| Formula | System | Theory | Remark | Spacing of the (q/q−1) and (q+1/q) charge transition levels, U_eff = ε(q/q−1) − ε(q+1/q), at q = +1 [eV] |
|---|---|---|---|---|
| Si occupying one C site near the interface between (1-100)-oriented 4H-SiC and its SiO2 overlayer | in 4H-SiC, 1.0 Å from interface 2, site coordinated by 4 Si | TASK | one site in one model; its rebonding leaves an atom further out short of a bond; the same calculation in HSE06 missed its lab check | 0.64 |